Compound  Symmetry  System  Functional  D(E) averaged from about 0.2 eV below to about 0.2 eV above EF [states/eV per atom]
TiCu3  P63/mmc  on the lattice of TiRh3  HSE  0.700